With r²SCAN+rVV10, we obtain for the monoclinic Ti3NbO8 (1 0 -1) surface (P2/m) a surface energy of 1.1 J/m².
With r²SCAN, we obtain for the tetragonal ScMn2Ga5 (1 1 4) surface (I4/mmm) a surface energy of 1.1 J/m².
Calculations on the triclinic BiNiO3 (1 1 2) surface with r²SCAN+U yield a surface energy of 0.9 J/m².
Calculations on the hexagonal Na3Y3(BO3)4 (0001) surface (P6_3mc) with r²SCAN+rVV10 yield a surface energy of 1.2 J/m².
With r²SCAN+rVV10, we obtain for the orthorhombic Nb2CuSi2 (1 1 2) surface (Immm) a surface energy of 2.2 J/m².
With r²SCAN, we obtain for the (31-4) surface of ScTi2O5 (C2/c) a surface energy of 1.3 J/m².
With r²SCAN, we obtain for the orthorhombic Dy2Tl (1 0 0) surface (Pmmn) a surface energy of 0.9 J/m².
With r²SCAN, we obtain for the hexagonal Zr10Ga3Bi3 (0001) surface (P-62m) a surface energy of 1.3 J/m².
Calculations on the (010) surface of GdTiO3 (Pnma) with r²SCAN+rVV10 yield a surface energy of 1.8 J/m².
Calculations on the triclinic Ta7(P2O7)8 (1 1 1) surface (P-1) with r²SCAN yield a surface energy of 0.6 J/m².
With r²SCAN, we obtain for the (10-12) surface of Y5Ge3C (P63/mcm) a surface energy of 1.0 J/m².
Calculations on the stannite Cu2HgSiTe4 (1 0 1) surface (I-42m) with r²SCAN+rVV10 yield a surface energy of 0.5 J/m².
With r²SCAN+rVV10, we obtain for the trigonal Pb2GeTeSe2 (10-13) surface (P3m1) a surface energy of 0.4 J/m².
With r²SCAN, we obtain for the trigonal Li3TbP2 (01-13) surface (P-3m1) a surface energy of 0.8 J/m².
Calculations on the monoclinic Sc2V3O8 (1 1 -1) surface (C2/m) with r²SCAN yield a surface energy of 1.1 J/m².
With r²SCAN+rVV10, we obtain for the (031) surface of dimorphite (As4S3) (Pnma) a surface energy of 0.2 J/m².